Calculated properties

Calculations on Si–H bond cleavage in Si(OH)$_{3}$-H by HF in aqueous solution (with 3 extra explicit water molecules and 1 M etchant, via an associative route other than the lowest route identified) with DLPNO-CCSD(T)/CBS//B3LYP-D4 plus ωB97M-V/SMD solvation (remark: this method missed its lab check) yield a Gibbs free energy barrier at 25 °C (largest rise from the reactants or any preceding minimum) of 82.7 kJ mol⁻¹.